Computed values

[r2SCAN+rVV10 on rev-vdW-DF2 geometries] one Cr atom on free-standing pristine monolayer 1H-TaS2 (remark: not checked against measurements; assumes that the spin changes freely; noisy, as this method makes the sheet falsely magnetic): penetration barrier through the sheet from the landing site = 3.73 eV